Calculations on a cubic LaAlO3(110)/α-SrTa2O6(001) junction with r²SCAN+rVV10 with HSE06 band edges yield a hole barrier from LaAlO3 into SrTa2O6 of 0.66 eV and an electron barrier from SrTa2O6 into LaAlO3 of 0.73 eV.
Calculations on NiSi0.5Ge0.5(010)//Si0.5Ge0.5(001) interface, P on Ge/Si site (impurity sheet density 1.62×10¹⁴ cm⁻²) with r2SCAN meta-GGA (remark: the reference site may not be converged; an idealized interface; this method failed its lab check) yield an E_seg (relative to bulk Si0.5Ge0.5) of -1.07 eV, an E_seg (relative to bulk NiSi0.5Ge0.5) of -0.32 eV and a partition energy in NiSi0.5Ge0.5 relative to Si0.5Ge0.5 of -0.76 eV.
With r²SCAN+rVV10 with HSE06 band edges, we obtain for Zn(0001) on Al2O3(01−12) (corundum structure) a Φ_Bn of 3.47 eV.
With r²SCAN+rVV10 with HSE06 band edges, we obtain for MoSe2 on GeSe an electron barrier from GeSe into MoSe2 of -0.602 eV.